NbRuNiCu (Pmmm, #47) was studied in hybrid DFT (HSE06), where its calculated electronic band gap equals 0.00 eV.